{"formula": "β-Si3N4(0001) with 6.0 NH2 and 6.0 NH per nm²", "case": "etch step (*N)2SiF2 + HCOOH(g) → (*N)SiF2(OCHO) + *NH (HCOOH breaking the Si-N back bond; once the site has reacted with 1 HF; the site also has a dative bond to *NH2), 1.50 nm² cell", "xc": "r2SCAN+rVV10", "remark": "charges from the smooth valence density", "Bader charge of the reacting N atom at the transition state [e]": -2.22, "Bader charge of the reacting Si atom at the transition state [e]": 3.15, "Bader charge of the reacting H atom at the transition state [e]": 0.64}